First-principles data

diamond cubic Si [Fd3̄m, no. 227], B_Si-Feᵢ, charge +1, spin 2, about Cs symmetry, nucleus: Si with 1 B at 2.17 Å, 3 Si at 2.37 to 2.47 Å and 1 Fe at 2.54 Å, 2.54 Å from the atom with the most spin, mean of 2 alike by DD-PBE0 on HSE06 geometries → ∫(ρ↑ − ρ↓) dV over the atom's Voronoi cell 0.043 electrons